Simulation summary

RPBE run on Cu at the Σ5 symmetric tilt GB in bcc Mo with boundary plane (210) and tilt axis [001], with 1.13 solute atoms per square nanometre (remark: the same calculation in r2SCAN missed its lab check) finished: most negative segregation energy among the sites, from the most stable site in bulk Mo (negative = attractive) = -0.90 eV